PBEsol on HSE06 geometries run on bixbyite In2O3 (space group Ia-3), Mo on In's site next to interstitial F, charge +1, spin 1/2, on the In site with 6 O at a mean 2.19 Å, about C1 symmetry, nucleus: In with 6 O at 2.16 to 2.25 Å, 3.42 Å from the atom with the most spin finished: indium-115 quadrupole coupling constant eQV_zz/h = 164 MHz, Voronoi atomic spin population ρ = 0.011 electrons